compound & theory & ρ [g/cm^3] & energy relative to the most stable decomposition products [meV/atom] & cohesive energy (E_coh) [eV atom⁻¹] & measured \\
\hline
α-PbO2-type GeO2 & DFT (r2SCAN) & 6.35 & 36 & 4.97 & GeO2 (phase not stated): density 4.228 g/cm³ (given as specific gravity); GeO2 (tetragonal, P42/mnm): cohesive energy 4.9919 eV per atom (0 K) \\